Simulation summary

K2BaBiH in P2/m, No. 10, rubidium substituting for barium (Rb_Ba), substitution level 1/6; vdW-DF-cx; calculated widest gap near the Fermi level 0.633 eV; calculated gap between filled and empty levels 0.000 eV